Simulation summary

Crystal & Case & Theory & Remark & Assigned motion's contribution to the vibrational band [%] \\
\hline
α-cristobalite SiO2(101) with 4.9 single silanols per nm² & band of the bend of OH bonded to Si (mixed with the motion of the slab's own bonds; Si-O stretch of OH bonded to Si; the lower in wavenumber of 2 such; 2 modes per cell) at the reacting site before the step O-HfCl3* + HCOOH → O-HfCl2(O2CH)* + HCl (earlier: HfCl4 binds at O-H and loses Cl as HCl), 1.6 nm² cell & r²SCAN+rVV10 & less sure, as it couples to atoms that were held & 65 \\